Simulation summary

tetragonal TiFePd₂ [I4/mmm]
functional: r2SCAN-L
enthalpy of formation: -0.37 eV/atom